Computed values

r2SCAN gives YZn5Ga2 [Immm] an interband ε2 (3 eV) of 23 and an interband ε2 (5 eV) of 6.4.
r2SCAN predicts that Pd₈Ge₂Se [C2/m] has an interband ε2 (0.5 eV) of 78, an interband ε2 (0.75 eV) of 40, an interband ε2 (1 eV) of 26, an interband ε2 (1.25 eV) of 23, an interband ε2 (1.5 eV) of 22 and an interband ε2 (2 eV) of 18.
r2SCAN gives Y₂Ir₂Cu [C2/c] an interband ε2 (3 eV) of 14 and an interband ε2 (5 eV) of 7.7.
r2SCAN gives La4Cu5Sb8 [P4mm] an interband ε2 (0.5 eV) of 21, an interband ε2 (0.75 eV) of 12, an interband ε2 (1 eV) of 11, an interband ε2 (1.25 eV) of 15, an interband ε2 (1.5 eV) of 16 and an interband ε2 (2 eV) of 19.
r2SCAN gives InRh₅S₈ [F4̄3m] an interband ε2 (0.5 eV) of 8.4, an interband ε2 (0.75 eV) of 8.2, an interband ε2 (1 eV) of 8.2, an interband ε2 (1.25 eV) of 13, an interband ε2 (1.5 eV) of 16 and an interband ε2 (2 eV) of 16.
r2SCAN gives La₃Pd₉PtB₂ [P3̄m1] an interband ε2 (0.5 eV) of 53, an interband ε2 (0.75 eV) of 46, an interband ε2 (1 eV) of 31, an interband ε2 (1.25 eV) of 27, an interband ε2 (1.5 eV) of 25 and an interband ε2 (2 eV) of 17.
r2SCAN predicts that Hf₆Os₇Al₁₆ [Fm3̄m] has an interband ε2 (3 eV) of 8.8 and an interband ε2 (5 eV) of 7.5.
r2SCAN gives Sr₃Au₄Ge₄ [Immm] an interband ε2 (3 eV) of 10 and an interband ε2 (5 eV) of 7.4.
r2SCAN gives MgRh₄Ge₆ [I4̄2m] an interband ε2 (3 eV) of 16 and an interband ε2 (5 eV) of 11.
r2SCAN predicts that Sc₂SeS [R3̄m] has an interband ε2 (3 eV) of 1.7 and an interband ε2 (5 eV) of 7.2.
r2SCAN predicts that Ba₂Pd₅P [I4mm] has an interband ε2 (0.5 eV) of 15, an interband ε2 (0.75 eV) of 16, an interband ε2 (1 eV) of 9.9, an interband ε2 (1.25 eV) of 10, an interband ε2 (1.5 eV) of 14 and an interband ε2 (2 eV) of 15.
r2SCAN gives Zr₂NiGa₃ [Cm] an interband ε2 (0.5 eV) of 57, an interband ε2 (0.75 eV) of 39, an interband ε2 (1 eV) of 31, an interband ε2 (1.25 eV) of 22, an interband ε2 (1.5 eV) of 21 and an interband ε2 (2 eV) of 17.